{"formula": "Li2CaGeO4", "sg": "I-42m", "xc": "DFT-HSE06", "formation enthalpy [eV atom⁻¹]": -2.3}